Computed values

1. one manganese atom on an unsupported 1H-MoSe2 monolayer with two neighbouring columns of selenium removed, where it lands: r2SCAN+rVV10 net Bader charge of Mn 0.72 e, μ_Mn (Hirshfeld) 3.80 Bohr magnetons, M_tot 3 Bohr magnetons, shortest Mn-Se distance 2.48 Å, shortest Mn-Mo distance 2.58 Å
2. tungsten semicarbide (W2C) (space group P-31m), Mn interstitial: DFT (r2SCAN) Mn Bader charge 0.23 e, Mn magnetic moment 2.07 Bohr magnetons, defect relaxation volume 10.9 Å³, minimum Mn-C distance 2.07 Å, minimum Mn-W distance 2.44 Å